Computed values

Compound & Case & Theory & Remark & −log K$_a$ at 25 °C \\
\hline
dissociation of aqueous [AlF$_3$(H$_2$O)$_3$] into [AlF$_3$(OH)(H$_2$O)]⁻, H⁺ and H$_2$O & - & PBE0-D3(BJ)/SMD//B3LYP-D4 with 12 explicit outer waters & the same calculation in ωB97M-V/SMD missed its lab check; the method's mean absolute error on like measurements is 2.2 log units & 5.9 \\
reaction [Cu(C$_2$HO$_4$)(H$_2$O)$_5$]⁺ ⇌ [Cu(C$_2$O$_4$)(H$_2$O)$_4$] + H$_2$O + H⁺ in aqueous solution & ligand, in any protonation state: oxalate & LC-ωPBE-D3(BJ)/SMD//B3LYP-D4 with no outer waters and a literature proton hydration energy & the same calculation in ωB97M-V/SMD missed its lab check; the method's mean absolute error on like measurements is 4.1 log units & -4.4 \\